Simulation summary

1. MgNiMn3O8 (Pmn21), temperature: 300: Boltzmann equation in the hybrid HSE06 mean phonon Γ/ω (HSE06, 300 K) 0.9 %, coherence fraction κC/κL at 300 K (HSE06, BTE) 2.34 %
2. HfV2O6 (Pbcn), temperature: 300: Boltzmann equation in the hybrid HSE06 mean phonon Γ/ω (HSE06, 300 K) 2.2 %, coherence fraction κC/κL at 300 K (HSE06, BTE) 20.30 %